DFT results

Calculations on In2Se5 (C2, no. 5) with r2SCAN+rVV10 yield a shear modulus G of 9 GPa and a Young's modulus E of 23 GPa. Calculations on TiLa31 (Pm-3m, no. 221) with r²SCAN yield a shear modulus G of 16 GPa and a Young's modulus E of 38 GPa. With r²SCAN, we obtain for Co3AgN (Pm-3m) a shear modulus G of 91 GPa and a Young's modulus E of 236 GPa. Calculations on CaNi3Al2 (P6/mmm) with r2SCAN+rVV10 yield a shear modulus G of 68 GPa and a Young's modulus E of 171 GPa. Calculations on Ti3Sn7O20 (Cmmm) with r²SCAN yield a shear modulus G of 103 GPa and a Young's modulus E of 267 GPa. With r²SCAN, we obtain for alphaII-oxovanadium(V) phosphate a shear modulus G of 43 GPa and a Young's modulus E of 97 GPa. With r2SCAN+rVV10, we obtain for Zn2CuCa2P3 (P63/mmc, no. 194) a shear modulus G of 54 GPa and a Young's modulus E of 132 GPa. With r²SCAN, we obtain for IrZrAs (Pnma, no. 62) a shear modulus G of 89 GPa and a Young's modulus E of 233 GPa. Calculations on alpha-Al2BaGe2 with r2SCAN+rVV10 yield a shear modulus G of 39.7 GPa and a Young's modulus E of 97.5 GPa. Calculations on HgCd2 (I4/mmm) with r²SCAN yield a shear modulus G of 12 GPa and a Young's modulus E of 33 GPa. Calculations on Hf4CdN3 (P63/mmc, no. 194) with r²SCAN yield a shear modulus G of 100 GPa and a Young's modulus E of 255 GPa. Calculations on Ga3Y (P63/mmc, no. 194) with r²SCAN yield a shear modulus G of 46 GPa and a Young's modulus E of 116 GPa. With r²SCAN, we obtain for Fe2Co2Al (I4/mmm) a shear modulus G of 116 GPa and a Young's modulus E of 287 GPa. With r²SCAN, we obtain for Cs3BP2 (C2/c, no. 15) a shear modulus G of 7 GPa and a Young's modulus E of 18 GPa. With r²SCAN, we obtain for Co2PrGe2 (I4/mmm, no. 139) a shear modulus G of 71 GPa and a Young's modulus E of 175 GPa. With r²SCAN, we obtain for Ag2Ta3N (P4132, no. 213) a shear modulus G of 101 GPa and a Young's modulus E of 264 GPa. With r²SCAN, we obtain for V5Mn4Os (P4/mmm) (no spin) a shear modulus G of 137 GPa and a Young's modulus E of 352 GPa. With r²SCAN, we obtain for PdBi2O4 (P4/ncc, no. 130) a shear modulus G of 22 GPa and a Young's modulus E of 59 GPa. Calculations on Zr4RhCd (P4/mmm) with r²SCAN yield a shear modulus G of 42 GPa and a Young's modulus E of 112 GPa. With r²SCAN, we obtain for WTiCa2O6 (P21/c, no. 14) a shear modulus G of 90 GPa and a Young's modulus E of 233 GPa. With r²SCAN, we obtain for Pr4Te3I (I4/mmm, no. 139) a shear modulus G of 18 GPa and a Young's modulus E of 50 GPa. With r²SCAN, we obtain for Tl2Mn2O7 (Fd-3m) a shear modulus G of 89 GPa and a Young's modulus E of 232 GPa. With r²SCAN, we obtain for RuMo2Nb3 (Cmmm, no. 65) a shear modulus G of 92 GPa and a Young's modulus E of 244 GPa. With r²SCAN, we obtain for ordered Mg0.5Cd0.5Se (Pna21, no. 33) a shear modulus G of 16 GPa and a Young's modulus E of 43 GPa. Calculations on Cd7Ag5La (Imm2, no. 44) with r²SCAN yield a shear modulus G of 17 GPa and a Young's modulus E of 46 GPa. With r2SCAN+rVV10, we obtain for BaSbTe3 (P212121, no. 19) a shear modulus G of 17 GPa and a Young's modulus E of 42 GPa. Calculations on Cu16CaBa15O24 (Cm, no. 8) with r²SCAN yield a shear modulus G of 18 GPa and a Young's modulus E of 48 GPa. Calculations on BaSBr (Immm, no. 71) with r²SCAN yield a shear modulus G of 8 GPa and a Young's modulus E of 22 GPa. Calculations on W3B2 (Fddd, no. 70) with r²SCAN yield a shear modulus G of 209 GPa and a Young's modulus E of 519 GPa. Calculations on CrFeAs4 (P2/m) with r²SCAN yield a shear modulus G of 83 GPa and a Young's modulus E of 198 GPa. With r²SCAN, we obtain for Al8BC5 (R-3m, no. 166) a shear modulus G of 88 GPa and a Young's modulus E of 223 GPa. Calculations on AlFe14V (Pm-3m, no. 221) with r²SCAN yield a shear modulus G of 74 GPa and a Young's modulus E of 194 GPa.